Calculated properties

## bare W(110) versus amorphous Si3N4 with 4.3 NH2 and 4.3 NH per nm², initial uptake of tetrakis(ethylmethylamido)hafnium after the inhibitor bis(dimethylamino)dimethylsilane (100 Pa; a layer with a one-molecule gap in each cell wherever it stays), precursor partial pressure 10 Pa
transition-state theory on r²SCAN+rVV10 (no better than guessing on published processes) results
remark: this method missed its lab check on sticking probabilities; first steps on ideal surfaces, not a film's selectivity; one patch of a glass that a learned potential made; the slab has a lower form; this approach missed its lab check on selectivity
log10 of the uptake selectivity for W(110) over Si3N4 (ratio of rates) at 150 °C: 0.3
log10 of the uptake selectivity for W(110) over Si3N4 (ratio of rates) at 250 °C: 1.7
log10 of the uptake selectivity for W(110) over Si3N4 (ratio of rates) at 350 °C: 2.8